## Ba₂FeInO₆ (Fm3̄m, cubic)
HSEsol results
remark: not the ground state
isotropic Poisson ratio (VRH): 0.256
polycrystalline longitudinal elastic wave velocity vl: 6.365 km/s
isotropic aggregate VS: 3.643 km/s
Debye temperature derived from elastic moduli: 517.1 K

## Cu2In2SO3 (Cm)
MACE-MPA-0+D3(BJ) (machine-learned potential) results
isotropic Poisson ratio (VRH): 0.360
polycrystalline longitudinal elastic wave velocity vl: 4.538 km/s
isotropic aggregate VS: 2.124 km/s
Debye temperature derived from elastic moduli: 291.1 K

## ScYPt2 (Amm2)
PBEsol results
isotropic Poisson ratio (VRH): 0.364
polycrystalline longitudinal elastic wave velocity vl: 3.909 km/s
isotropic aggregate VS: 1.809 km/s
Debye temperature derived from elastic moduli: 224.0 K

## SrZrRhAl (F4̄3m, cubic)
PBEsol results
isotropic Poisson ratio (VRH): 0.405
polycrystalline longitudinal elastic wave velocity vl: 4.331 km/s
isotropic aggregate VS: 1.730 km/s
Debye temperature derived from elastic moduli: 218.4 K

## LaAg₅ (F4̄3m, cubic)
PBEsol results
isotropic Poisson ratio (VRH): 0.361
polycrystalline longitudinal elastic wave velocity vl: 3.763 km/s
isotropic aggregate VS: 1.754 km/s
Debye temperature derived from elastic moduli: 217.8 K

## A15 Ta₃Pt
HSE06 results
isotropic Poisson ratio (VRH): 0.294
polycrystalline longitudinal elastic wave velocity vl: 4.733 km/s
isotropic aggregate VS: 2.558 km/s
Debye temperature derived from elastic moduli: 329.3 K

## HfRuCoAl (F-43m)
PBEsol results
isotropic Poisson ratio (VRH): 0.274
polycrystalline longitudinal elastic wave velocity vl: 5.693 km/s
isotropic aggregate VS: 3.174 km/s
Debye temperature derived from elastic moduli: 436.2 K

## Hf₂RuRh (Fm3̄m, cubic)
r2SCAN results
isotropic Poisson ratio (VRH): 0.380
polycrystalline longitudinal elastic wave velocity vl: 4.448 km/s
isotropic aggregate VS: 1.955 km/s
Debye temperature derived from elastic moduli: 256.0 K

## ScAgSiSn (Pmmm, orthorhombic)
PBEsol results
isotropic Poisson ratio (VRH): 0.333
polycrystalline longitudinal elastic wave velocity vl: 4.539 km/s
isotropic aggregate VS: 2.270 km/s
Debye temperature derived from elastic moduli: 286.2 K

## Sr8RuRh3 (Pm-3m)
r2SCAN results
isotropic Poisson ratio (VRH): 0.335
polycrystalline longitudinal elastic wave velocity vl: 3.244 km/s
isotropic aggregate VS: 1.615 km/s
Debye temperature derived from elastic moduli: 169.8 K

## Mo₃In (Pm3̄n, cubic)
HSE06 results
isotropic Poisson ratio (VRH): 0.309
polycrystalline longitudinal elastic wave velocity vl: 6.011 km/s
isotropic aggregate VS: 3.160 km/s
Debye temperature derived from elastic moduli: 415.6 K

## cubic perovskite BaNbO₃
r2SCAN results
isotropic Poisson ratio (VRH): 0.272
polycrystalline longitudinal elastic wave velocity vl: 6.888 km/s
isotropic aggregate VS: 3.853 km/s
Debye temperature derived from elastic moduli: 532.8 K

## Sc₃NbO (Pm3̄m, cubic)
LDA results
isotropic Poisson ratio (VRH): 0.285
polycrystalline longitudinal elastic wave velocity vl: 6.423 km/s
isotropic aggregate VS: 3.520 km/s
Debye temperature derived from elastic moduli: 461.5 K

## NbPt₂ (Fd3̄m, cubic)
PBEsol results
isotropic Poisson ratio (VRH): 0.291
polycrystalline longitudinal elastic wave velocity vl: 5.171 km/s
isotropic aggregate VS: 2.810 km/s
Debye temperature derived from elastic moduli: 368.5 K

## Ag2Al2Se3S (C2)
PBEsol results
remark: doubtful: two programs disagree under PBEsol
isotropic Poisson ratio (VRH): 0.356
polycrystalline longitudinal elastic wave velocity vl: 4.084 km/s

## MgHf₃N₄ (Pm3̄m, cubic)
r2SCAN results
isotropic Poisson ratio (VRH): 0.204
polycrystalline longitudinal elastic wave velocity vl: 6.818 km/s
isotropic aggregate VS: 4.157 km/s
Debye temperature derived from elastic moduli: 611.4 K

## NbCo₂Cu (Fm3̄m, cubic)
HSE03 results
isotropic Poisson ratio (VRH): 0.336

## ZrFeRhGa (F4̄3m, cubic)
HSE06 results
isotropic Poisson ratio (VRH): 0.248
polycrystalline longitudinal elastic wave velocity vl: 6.189 km/s
isotropic aggregate VS: 3.581 km/s
Debye temperature derived from elastic moduli: 485.1 K

## V₂Cu (Fmmm, orthorhombic)
PBEsol results
isotropic Poisson ratio (VRH): 0.358
polycrystalline longitudinal elastic wave velocity vl: 5.968 km/s
isotropic aggregate VS: 2.809 km/s
Debye temperature derived from elastic moduli: 407.1 K

## Sr₂AgZn (Amm2, orthorhombic)
PBEsol results
isotropic Poisson ratio (VRH): 0.311
polycrystalline longitudinal elastic wave velocity vl: 3.095 km/s
isotropic aggregate VS: 1.621 km/s
Debye temperature derived from elastic moduli: 173.4 K

## IrAg₇ (Fm3̄m, cubic)
PBEsol results
isotropic Poisson ratio (VRH): 0.375
polycrystalline longitudinal elastic wave velocity vl: 4.012 km/s
isotropic aggregate VS: 1.794 km/s
Debye temperature derived from elastic moduli: 238.1 K

## Cs₂SiH₆ (Fm3̄m, cubic)
LDA results
isotropic Poisson ratio (VRH): 0.305
polycrystalline longitudinal elastic wave velocity vl: 3.189 km/s
isotropic aggregate VS: 1.688 km/s
Debye temperature derived from elastic moduli: 226.9 K

## NaIrF₆ (R3̄, rhombohedral)
PBEsol results
remark: doubtful: two programs disagree under PBEsol
isotropic Poisson ratio (VRH): 0.071
polycrystalline longitudinal elastic wave velocity vl: 1.676 km/s
Debye temperature derived from elastic moduli: 145.8 K

## HfIr₇ (Fm3̄m, cubic)
PBEsol results
isotropic Poisson ratio (VRH): 0.253
polycrystalline longitudinal elastic wave velocity vl: 5.324 km/s
isotropic aggregate VS: 3.063 km/s
Debye temperature derived from elastic moduli: 414.9 K